[HSE] rock salt GaN (remark: doubtful: it includes the strain energy of another functional's geometry): energy relative to the wurtzite structure = 484.8 meV/atom